DFT results

crystal & symmetry & system & theory & magnetic moment [μ_B/atom] \\
\hline
intermetallic Co$_2$Cu & P2/m, #10 & - & DFT (r2SCAN) & 1.23 \\
CoAg & R-3m & (11-20) surface, 8.1 Å film & DFT-PBE & 0.86 \\
Co & Fm-3m & (001) surface, 8.7 Å film & RPBE & 1.71 \\
vanadium oxide (VO$_2$) & Pnma, #62 & (010) surface plane, 7.7 Å film & DFT-PBE & 0.33 \\
FeCoO4 & P2/m & sheet, 1 layer & optB88-vdW & 0.50 \\
GeCr2SiTe6 & R3 & sheet, 4 layers & LDA+U & 0.60 \\
chromium tantalum carbide (CrTaC$_2$) & R$\bar{3}$m, #166 & - & PW91 & 0.45 \\
InVO3 & R3c & - & DFT (LDA) & 0.39 \\